Calculated properties

Q: What does DD-r²SCAN give for Cr incorporated on the Si sublattice (CrSi) in sinoite (disilicon dinitride oxide) (overall spin moment 2 μB when the defect charge is 0, 3 μB when it is -1) (remark: such values missed their lab check)?
A: The reorganization energy in charge state 0, from the optimized geometry of charge state -1 is 1.25 eV, the S (q = 0, from the q = -1 geometry) is 24, the energy of the effective phonon mode at charge 0, 1D configuration coordinate for the 0/-1 transition is 46 meV, the reorganization energy in charge state -1, from the optimized geometry of charge state 0 is 1.25 eV, the S (q = -1, from the q = 0 geometry) is 24 and the energy of the effective phonon mode at charge -1, 1D configuration coordinate for the 0/-1 transition is 46 meV.

Q: What does HSE give for interstitial N in C (Fd-3m) (net spin 0 μB at charge +1 and 1 μB at charge 0) (remark: such values missed their lab check)?
A: The reorganization energy in charge state +1, from the optimized geometry of charge state 0 is 0.11 eV, the S (q = +1, from the q = 0 geometry) is 1.5, the energy of the effective phonon mode at charge +1, 1D configuration coordinate for the +1/0 transition is 73 meV, the reorganization energy in charge state 0, from the optimized geometry of charge state +1 is 0.17 eV, the S (q = 0, from the q = +1 geometry) is 2.0 and the energy of the effective phonon mode at charge 0, 1D configuration coordinate for the +1/0 transition is 86 meV.

Task: estimate the HSE result for C incorporated on the O sublattice (CO) in wurtzite zinc oxide (P6_3mc, No. 186) (overall spin moment 2 μB when the defect charge is 0, 1 μB when it is -1) (remark: such values missed their lab check).
Answer: reorganization energy in charge state 0, from the optimized geometry of charge state -1 0.73 eV, S (q = 0, from the q = -1 geometry) 25, energy of the effective phonon mode at charge 0, 1D configuration coordinate for the 0/-1 transition 23 meV, reorganization energy in charge state -1, from the optimized geometry of charge state 0 0.72 eV, S (q = -1, from the q = 0 geometry) 24 and energy of the effective phonon mode at charge -1, 1D configuration coordinate for the 0/-1 transition 24 meV

Q: What does r²SCAN give for C incorporated on the O sublattice (CO) in hexagonal lanthanum oxide (overall spin moment 2 μB when the defect charge is 0, 1 μB when it is -1) (remark: such values missed their lab check)?
A: The reorganization energy in charge state 0, from the optimized geometry of charge state -1 is 0.69 eV, the S (q = 0, from the q = -1 geometry) is 21, the energy of the effective phonon mode at charge 0, 1D configuration coordinate for the 0/-1 transition is 24 meV, the reorganization energy in charge state -1, from the optimized geometry of charge state 0 is 0.70 eV, the S (q = -1, from the q = 0 geometry) is 21 and the energy of the effective phonon mode at charge -1, 1D configuration coordinate for the 0/-1 transition is 25 meV.